According to DFT (PBE), KNaBiNbO₆ [Pmmm, no. 47] has a volume of 13.8 Å³ per atom.

At the PBE+D3(BJ) level, Cd₂AsPTe₆ [P31m, no. 157] shows a volume of 29.7 Å³ per atom.